{"formula": "W", "sg": "Im-3m", "case": "in tension along [110], other stresses relaxed", "xc": "DFT-PBEsol", "remark": "not checked against measurements; in r2SCAN an instability sets in before the peak", "engineering tensile strain at the peak stress [%]": 30}
{"formula": "MoSi2", "sg": "I4/mmm", "case": "C11b structure, in tension along [111], other stresses relaxed", "xc": "DFT-r2SCAN", "remark": "not checked against measurements; in r2SCAN an instability sets in before the peak", "engineering tensile strain at the peak stress [%]": 16.3}
{"formula": "Au", "sg": "Fm-3m", "case": "in tension along [110], other stresses relaxed", "xc": "DFT-r2SCAN", "remark": "not checked against measurements; so low a stress is rough, and there may be a later peak", "engineering tensile strain at the peak stress [%]": 4.3}
{"formula": "GaP", "sg": "F-43m", "case": "in tension along [100], other stresses relaxed", "xc": "DFT-r2SCAN", "remark": "not checked against measurements", "engineering tensile strain at the peak stress [%]": 32.5}
{"formula": "NiSi", "sg": "Pnma", "case": "MnP-type structure, axes b < a < c, in tension along [001], other stresses relaxed", "xc": "DFT-PBEsol", "remark": "not checked against measurements; the functionals may not fail in the same way; not well converged with the k-mesh, so an early peak may not be real", "engineering tensile strain at the peak stress [%]": 5.0}
{"formula": "GeTe", "sg": "R3m", "case": "polar rhombohedral structure, in tension along [10-10], other stresses relaxed", "xc": "RPBE", "remark": "not checked against measurements; the functionals may not fail in the same way; the crystal gives way abruptly", "engineering tensile strain at the peak stress [%]": 2.5}
{"formula": "LiTaO3", "sg": "R3c", "case": "LiNbO3-type structure, in tension along [2-1-10], other stresses relaxed", "xc": "DFT-PBEsol", "remark": "not checked against measurements", "engineering tensile strain at the peak stress [%]": 8.7}
{"formula": "AlN", "sg": "P63mc", "case": "wurtzite structure, in tension along [10-10], other stresses relaxed", "xc": "DFT-r2SCAN", "remark": "not checked against measurements; the crystal gives way abruptly", "engineering tensile strain at the peak stress [%]": 15.6}
{"formula": "LiNbO3", "sg": "R3c", "case": "LiNbO3-type structure, in tension along [0001], other stresses relaxed", "xc": "DFT-PBEsol", "remark": "not checked against measurements; in r2SCAN an instability sets in before the peak", "engineering tensile strain at the peak stress [%]": 20}
{"formula": "O2Si", "sg": "P3121", "case": "α-quartz structure, in tension along [10-10], other stresses relaxed", "xc": "RPBE", "remark": "not checked against measurements; another distortion may set in much earlier; the crystal gives way abruptly", "engineering tensile strain at the peak stress [%]": 37.5}
{"formula": "CaF2", "sg": "Fm-3m", "case": "fluorite-type structure, in tension along [111], other stresses relaxed", "xc": "DFT-r2SCAN", "remark": "not checked against measurements; in r2SCAN an instability sets in before the peak", "engineering tensile strain at the peak stress [%]": 15}
{"formula": "Nb", "sg": "Im-3m", "case": "in tension along [100], other stresses relaxed", "xc": "DFT-PBEsol", "remark": "not checked against measurements; in r2SCAN an instability sets in before the peak", "engineering tensile strain at the peak stress [%]": 17.5}
{"formula": "Al", "sg": "Fm-3m", "case": "in tension along [210], other stresses relaxed", "xc": "RPBE", "remark": "not checked against measurements", "engineering tensile strain at the peak stress [%]": 15}
{"formula": "Si2Ti", "sg": "Fddd", "case": "C54 structure, axes b < a < c, in tension along [011], other stresses relaxed", "xc": "DFT-PBEsol", "remark": "not checked against measurements; in r2SCAN an instability sets in before the peak", "engineering tensile strain at the peak stress [%]": 17.5}
{"formula": "OZn", "sg": "P63mc", "case": "wurtzite structure, in tension along [10-10], other stresses relaxed", "xc": "DFT-PBEsol", "remark": "not checked against measurements", "engineering tensile strain at the peak stress [%]": 15}
{"formula": "Al2Au", "sg": "Fm-3m", "case": "fluorite-type structure, in tension along [100], other stresses relaxed", "xc": "DFT-PBEsol", "remark": "not checked against measurements; in r2SCAN an instability sets in before the peak", "engineering tensile strain at the peak stress [%]": 35}
{"formula": "AlAs", "sg": "F-43m", "case": "in tension along [111], other stresses relaxed", "xc": "RPBE", "remark": "not checked against measurements", "engineering tensile strain at the peak stress [%]": 16.2}
{"formula": "PtAl2", "sg": "Fm-3m", "case": "fluorite-type structure, in tension along [110], other stresses relaxed", "xc": "RPBE", "remark": "not checked against measurements; in r2SCAN an instability sets in before the peak", "engineering tensile strain at the peak stress [%]": 21.2}
{"formula": "NNb", "sg": "Fm-3m", "case": "in tension along [111], other stresses relaxed", "xc": "DFT-r2SCAN", "remark": "not checked against measurements; in r2SCAN the structure is unstable, or nearly so, even before it's strained; another distortion may set in much earlier; earlier instabilities weren't tested", "engineering tensile strain at the peak stress [%]": 52.5}
{"formula": "AlNi", "sg": "Pm-3m", "case": "in tension along [211], other stresses relaxed", "xc": "RPBE", "remark": "not checked against measurements", "engineering tensile strain at the peak stress [%]": 20}
{"formula": "SiC", "sg": "P63mc", "case": "4H polytype, in tension along [2-1-13], other stresses relaxed", "xc": "RPBE", "remark": "not checked against measurements", "engineering tensile strain at the peak stress [%]": 16.1}
{"formula": "Ir", "sg": "Fm-3m", "case": "in tension along [221], other stresses relaxed", "xc": "RPBE", "remark": "not checked against measurements; in r2SCAN an instability sets in before the peak", "engineering tensile strain at the peak stress [%]": 10}
{"formula": "InP", "sg": "F-43m", "case": "in tension along [110], other stresses relaxed", "xc": "DFT-PBEsol", "remark": "not checked against measurements", "engineering tensile strain at the peak stress [%]": 20}
{"formula": "Cu", "sg": "Fm-3m", "case": "in tension along [111], other stresses relaxed", "xc": "DFT-r2SCAN", "remark": "not checked against measurements; in r2SCAN an instability sets in before the peak", "engineering tensile strain at the peak stress [%]": 22.5}